When AgSbF6 [#225] is calculated with r²SCAN, the calculated minimum vertical gap between the valence and conduction bands is 2.20 eV and the calculated E_gap with SO coupling is 2.12 eV.